Simulation summary

Sr3CoIrO6(01-12) [#167], terminated by half a plane of SrCo, with O beneath by DFT (r2SCAN) => local moment on the cobalt atoms nearest the surface 2.09 Bohr magnetons
YScO3 [#73], yttrium-site zirconium, site 8e at 0 0.25 0.04 by hybrid DFT (HSE06) => ZPL energy for hole capture by the 0 charge state 5.06 eV, lattice reorganization energy λ (h⁺ capture, initial q = 0) 1.32 eV, ⟨ħω⟩ (h⁺ capture, initial q = 0) 57 meV, Huang–Rhys factor S (lower bound, hole capture, q = 0) 23.4, classical energy barrier for hole capture by multiphonon emission at charge 0 2.64 eV, free-to-bound emission peak (radiative hole capture, initial q = 0) 3.74 eV
Li4InAsO6 [#5], vacant oxygen site, site 4c at 0.22 0.15 0.28 by r2SCAN with HSE06 band edges (remark: further charges may be stable) => unpaired electron number in the q = +2 state 0.00, unpaired electron number in the q = 0 state 0.00, unpaired electron number in the q = -1 state 1, unpaired electron number in the q = -2 state 0.00
OsSbSe [#14], small hole polaron by DFT (r2SCAN) (remark: no self-trapped carrier was found) => polaron binding energy 0.00 eV
Ca2Al2Hf2O9 [#60], vacant calcium site by r2SCAN with HSE06 band edges => unpaired electron number in the q = -1 state 1, unpaired electron number in the q = -2 state 0.00
RhAsS(100) [#29], AsS-terminated, with 2 Rh beneath, from the bulk band edges by DFT (r2SCAN) => electron affinity (EA) 4.38 eV
C16H12N2O8 [P-1], Cl on O's site, site 2i at 0.31 0.17 0.72 by r2SCAN+rVV10 with HSE06 band edges => unpaired electron number in the q = +1 state 0.00, unpaired electron number in the q = 0 state 1, unpaired electron number in the q = -1 state 0.00
LuP0.25V0.75O4 [#141], random-alloy phase by DFT (r2SCAN) => average nearest-neighbor distance d(V–O) 1.70 Å, average nearest-neighbor distance d(P–O) 1.55 Å
HgCd2O3 [#166], mercury antisite on the cadmium site by hybrid DFT (HSE06) => (0/+) donor level above the valence band 0.25 eV, (0/+) donor level below the conduction band 1.06 eV
orthorhombic SrSnO3 [#62], hydrogen interstitial defect, in the growth that favours it most by r2SCAN with HSE06 band edges => formation energy in the +1 charge state with the Fermi level at the valence band maximum -1.61 eV, formation energy in the 0 charge state with the Fermi level at the valence band maximum 1.90 eV
CaAl2SiO6 [#9], calcium-site lithium, in the growth that favours it most by r2SCAN with HSE06 band edges (remark: further charges may be stable) => formation energy with the Fermi level at midgap 0.13 eV
TeO2 [#15], oxygen-site chlorine by r2SCAN+rVV10 with HSE06 band edges (remark: further charges may be stable) => PL band width W(300 K) for hole capture by the -1 state 0.50 eV